{"compound": "amorphous InGaZnO4 of low density (4.75 g/cm³)", "system": "Zn atom (neighbours O at 1.90, 1.93 and 1.94 Å; H at 1.76 Å; nearest metal Zn at 2.92 Å; 1.76 Å from the defect) at interstitial H (charge 0; as H on metal; nearest metals Zn at 1.8 Å, Zn at 1.8 Å, In at 2.7 Å, Ga at 2.9 Å and In at 3.1 Å)", "method": "r2SCAN", "remark": "a learned potential made the glass; the structure isn't a minimum in HSE06; the isotropic part lacks core polarization; this form is never the stable one in HSE06", "⁶⁷Zn Fermi contact coupling constant [MHz]": -10.1, "smallest-magnitude principal value of the ⁶⁷Zn hyperfine tensor [MHz]": 5.5, "intermediate-magnitude principal component of the zinc-67 hyperfine interaction [MHz]": -12.0, "principal ⁶⁷Zn hyperfine coupling constant of largest magnitude [MHz]": -23.7}